First-principles data

MgCs2I4 in I4/mmm, tetragonal by vdW-DF2 => theoretical bandgap energy 2.2 eV
InCuY in P-62m, hexagonal, (10-10) facet, 6.4-Å-thick slab by DFT-HSE06 => theoretical bandgap energy 0.0 eV
Ru2WTa3, (101)-oriented film, roughly 9 Å in thickness, a {310} face of the cubic parent, outermost ruthenium substituted with cobalt by DFT-HSE06 => theoretical bandgap energy 0.0 eV
Pt2YBaP2 in P-3m1, trigonal, (11-20) facet, 8.2-Å-thick slab by HSE12s => theoretical bandgap energy 0.0 eV
ordered K0.5Na0.5C in Pnma, orthorhombic by r2SCAN+D3(BJ)-ATM => theoretical bandgap energy 4.4 eV
Ga2Co in I4/mmm, tetragonal, (100) facet, 4.0-Å-thick slab by DFT-PBEsol => theoretical bandgap energy 0.0 eV
GaAuZr, (11-20)-oriented film, around 9 angstroms thick, outermost gold swapped out for zinc by DFT-PBEsol => theoretical bandgap energy 0.0 eV
CaBa8 in I4/mmm, tetragonal, (100) facet, 6.4-Å-thick slab by DFT-PBEsol => theoretical bandgap energy 0.0 eV
ScCrO3 in Pnma, (001) surface, 10.0 Å film by PBEsol+DMFT (remark: not the ground state) => theoretical bandgap energy 2.1 eV
CsRbK4Br6 in C2/m by DSH => theoretical bandgap energy 7.9 eV
InPtF6 in C2/m, monoclinic, freestanding sheet, 2 monolayers by HSE06+D3(BJ) => theoretical bandgap energy 0.0 eV
Pb8Ru in P-62m, hexagonal by HISS => theoretical bandgap energy 0.0 eV